First-principles data

In2TiO5 (Pnma) | DFT-HSE06 | minimum vertical separation between the two lowest conduction bands near the CBM (HSE06, up to 5 eV) 0.79 eV
ZrSn2O6 (P4_2/mnm, #136) | DFT-HSE06 | minimum vertical separation between the two lowest conduction bands near the CBM (HSE06, up to 5 eV) 0.44 eV
double perovskite Sr2MgWO6 (I4/m, #87) | DFT-HSE06 | minimum vertical separation between the two lowest conduction bands near the CBM (HSE06, up to 5 eV) 0.03 eV
MgHf2O5 (Cmcm, #63) | DFT-HSE06 | minimum vertical separation between the two lowest conduction bands near the CBM (HSE06, up to 5 eV) 0.37 eV
La2Zr2O7 (Fd-3m, #227) | DFT-HSE06 | minimum vertical separation between the two lowest conduction bands near the CBM (HSE06, up to 5 eV) 0.67 eV
Lu3SbO7 (Cmcm, #63) | DFT-HSE06 | minimum vertical separation between the two lowest conduction bands near the CBM (HSE06, up to 5 eV) 1.83 eV
MgZrN2 (I4_1/amd, #141) | DFT-HSE06 | minimum vertical separation between the two lowest conduction bands near the CBM (HSE06, up to 5 eV) 2.11 eV
wurtzite-derived Mg2PN3 | DFT-HSE06 | minimum vertical separation between the two lowest conduction bands near the CBM (HSE06, up to 5 eV) 0.80 eV
pyrochlore Y2Ge2O7 (Fd-3m, #227) | DFT-HSE06 | minimum vertical separation between the two lowest conduction bands near the CBM (HSE06, up to 5 eV) 1.52 eV
orthorhombic CaHfO3 (Pnma, #62) | DFT-HSE06 | minimum vertical separation between the two lowest conduction bands near the CBM (HSE06, up to 5 eV) 0.09 eV
ordered BeGe0.5Si0.5N2 (I-4, #82) | DFT-HSE06 | minimum vertical separation between the two lowest conduction bands near the CBM (HSE06, up to 5 eV) 0.02 eV
Zn2In2O5 (R3m, #160) | DFT-HSE06 | minimum vertical separation between the two lowest conduction bands near the CBM (HSE06, up to 5 eV) 1.96 eV
AuPO4 (C2/c, #15) | DFT-HSE06 | minimum vertical separation between the two lowest conduction bands near the CBM (HSE06, up to 5 eV) 0.31 eV
orthorhombic AgTaO3 (Cmcm) | DFT-HSE06 | minimum vertical separation between the two lowest conduction bands near the CBM (HSE06, up to 5 eV) 0.01 eV
SrAs2O6 (P-31m) | DFT-HSE06 | minimum vertical separation between the two lowest conduction bands near the CBM (HSE06, up to 5 eV) 1.91 eV
ZnBeSi2N4 (Pc, #7) | DFT-HSE06 | minimum vertical separation between the two lowest conduction bands near the CBM (HSE06, up to 5 eV) 0.83 eV